Computed values

formula  case  functional  remark  forward intrinsic coercive field (maximum-slope estimate from the switching path) [MV/cm]  E_c,int from the path's maximum slope, backward direction [MV/cm]
ZrO2 (polar orthorhombic Pca2₁) doped with Sc on 6.25% of the cation sublattice and charge-balanced by vacancies on 1.56% of O sites  (111)-oriented film at +1% epitaxial strain, biaxial, one Zr30Sc2O63 special quasirandom structure, uniform switching through the t-phase  r2SCAN+rVV10  this method missed its lab check; real films switch at far lower fields  7.6  7.3
polar orthorhombic (Pca21) Hf0.5Zr0.5O2 with Sc on 6.25% of the cation sites and compensating vacancies on 1.56% of the O sites  (001) film at 0% biaxial strain, one quasi-random Hf15Zr15Sc2O63 cell, uniform polarization reversal with the polar and spacer layers swapping roles  r2SCAN+rVV10  this method missed its lab check; real films switch at far lower fields  11.7  10.8
wurtzite Al0.67Sc0.33N with La on 8.33% of the cation sites  (0001) film at -1% biaxial strain, one quasi-random Al28Sc16La4N48 cell, uniform polarization reversal through the layered hexagonal structure  r2SCAN+rVV10  this method missed its lab check; real films switch at far lower fields  33.8  31.0
GaN (wurtzite), Mg content 16.7% and Zr content 16.7% of cation sites  σ = 0, Ga32Mg8Zr8N48 SQS (one configuration), homogeneous P reversal, wurtzite → h-BN-like → inverted wurtzite  r2SCAN+rVV10  this method missed its lab check; real films switch at far lower fields  21.9  22.6
AlN (wurtzite), Ca content 8.33% and Ge content 8.33% of cation sites  σ = 0, Al40Ca4Ge4N48 SQS (one configuration), homogeneous P reversal, wurtzite → h-BN-like → inverted wurtzite  DFT-LDA  the same calculation in r2SCAN+rVV10 missed its lab check; real films switch at far lower fields  28.8  28.5
polar orthorhombic (Pca21) Hf0.5Zr0.5O2 with Gd on 6.25% of the cation sites, Ce on 3.12% of the cation sites and compensating vacancies on 1.56% of the O sites  stress-free, one quasi-random Zr15Hf14Gd2CeO63 cell, uniform polarization reversal with the polar and spacer layers swapping roles  DFT-LDA  the same calculation in r2SCAN+rVV10 missed its lab check; real films switch at far lower fields  9.0  6.0
yttrium-doped wurtzite Al0.75Sc0.25N (16.7% of cation sites)  (0001) thin film, in-plane biaxial strain -3%, one Al28Sc12Y8N48 quasirandom supercell, homogeneous ferroelectric switching along the path through the planar h-BN-like configuration  DFT-LDA  the same calculation in r2SCAN+rVV10 missed its lab check; real films switch at far lower fields  45.5  44.1
beryllium-doped wurtzite ZnO (41.7% of cation sites)  σ = 0, Zn28Be20O48 SQS (one configuration), homogeneous P reversal, wurtzite → h-BN-like → inverted wurtzite  r²SCAN  the same calculation in r2SCAN+rVV10 missed its lab check; real films switch at far lower fields  29.7  31.2
ZrO2 (polar orthorhombic Pca2₁) doped with Cd on 6.25% of the cation sublattice and charge-balanced by vacancies on 3.12% of O sites  stress-free cell, one SQS of composition Zr30Cd2O62, uniform +P to -P reversal, polar ↔ spacer layers  r2SCAN+rVV10  this method missed its lab check; real films switch at far lower fields  7.8  3.6
polar orthorhombic (Pca21) Hf0.5Zr0.5O2 with V on 6.25% of the cation sites and N on 3.12% of the anion sites  stress-free, one quasi-random Hf15Zr15V2O62N2 cell, uniform polarization reversal with oxygen crossing the cation planes, through Pbcm  GGA-PBEsol  the same calculation in r2SCAN+rVV10 missed its lab check; real films switch at far lower fields  15.2  15.3
La,F-codoped polar orthorhombic ZrO2 (Pca2₁) with La on 12.5% of cation sites and F on 6.25% of anion sites  0 GPa, one Zr28La4O60F4 quasirandom supercell, spatially uniform +P to −P switching, tetragonal pathway  r²SCAN  the same calculation in r2SCAN+rVV10 missed its lab check; real films switch at far lower fields  8.4  3.7
HfO2 (polar orthorhombic Pca2₁) doped with Mn on 3.12% of the cation sublattice and charge-balanced by vacancies on 1.56% of O sites  stress-free cell, one SQS of composition Hf31MnO63, uniform +P to -P reversal, polar ↔ spacer layers  r²SCAN  the same calculation in r2SCAN+rVV10 missed its lab check; another path to the same state is lower; real films switch at far lower fields  18.1  14.6